Computed values

Task: estimate the r2SCAN+rVV10 result for α-In2Se3-type monolayer In2SeTe2 (Se-In-Te-In-Te, bottom to top) (E(reversed) − E(polar, fourfold metal below), reversed form on its own relaxed lattice) (remark: not checked against measurements; rough, as the gap is nearly or fully closed).
Answer: E − E_polar 13.19 meV per 5-atom cell

Task: estimate the r²SCAN result for an α-In2Se3-type monolayer of AlGaSe2Te with Se-Al-Te-Ga-Se stacking from the bottom (E(reversed) − E(polar, fourfold metal below), reversed form on its own relaxed lattice) (remark: not checked against measurements; the gap closes away from the polar form, so it's sensitive to the k-mesh; the polar form is unstable).
Answer: E − E_polar -361.98 meV per 5-atom cell

Q: What does DFT-LDA give for an α-In2Se3-type monolayer of GaInSSe2 with Se-Ga-S-In-Se stacking from the bottom (relative to the fourfold-metal-below polar form and on its lattice, a polar AbBaC stacking) (remark: not checked against measurements)?
A: The E − E_polar is 12.95 meV per 5-atom cell.

Task: estimate the r2SCAN+rVV10 result for an α-In2Se3-type monolayer of Ga2S2Se (S-Ga-Se-Ga-S from the bottom) (lowest form kept from a search in a 1×1 cell, on the polar form's lattice, space group Cm) (remark: not checked against measurements; only roughly relaxed, and may have returned to the polar or another known form).
Answer: E − E_polar 48.00 meV per 5-atom cell, magnitude of the electrostatic potential step across it 0.78 V and out-of-plane distance Δz between the two surface atomic planes 6.10 Å

Task: estimate the GGA-PBEsol result for an α-In2Se3-type monolayer of Ga2Se3 (in a form with both metals fourfold, on its own relaxed lattice) (remark: not checked against measurements).
Answer: E − E_polar 73.51 meV per 5-atom cell

Task: estimate the r²SCAN result for monolayer GaInSe3 in the α-In2Se3 structure with atomic sequence Se–Ga–Se–In–Se from bottom to top (relative to the fourfold-metal-below polar form and on its lattice, a polar AbBaC stacking) (remark: not checked against measurements).
Answer: E − E_polar 5.32 meV per 5-atom cell

Q: What does r²SCAN give for monolayer AlInTe3 in the α-In2Se3 structure with atomic sequence Te–Al–Te–In–Te from bottom to top (AbCaB (6-fold/6-fold, centred middle anion) vs. polar phase with 4-fold metal at bottom, cell fixed at the polar one) (remark: not checked against measurements)?
A: The E − E_polar is 397.59 meV per 5-atom cell.

Q: What does r²SCAN give for an α-In2Se3-type monolayer of AlGaS2Se (S-Al-Se-Ga-S from the bottom) (the polar form is the one with its fourfold metal below, in the reversed form with its fourfold metal above, on the polar form's lattice) (remark: not checked against measurements)?
A: The E − E_polar is -347.00 meV per 5-atom cell and the electrostatic potential difference (top vacuum minus bottom vacuum) is 1.818 V.